aqueous-phase oxidation of SiF<sub>3</sub>-Si(SiH<sub>3</sub>)<sub>3</sub> (a model cluster for silicon) by HO<sub>2</sub>⁻ at the Si-Si bond, 3 more waters included explicitly, 1 mol dm⁻³ etchant, oxidation proceeds stepwise; PBE0-D3(BJ)/SMD//B3LYP-D4 (remark: this method missed its lab check; the change with temperature is unreliable); log10 of the Eyring rate constant per bond (s⁻¹) at 80 °C and 1 M etchant 7.6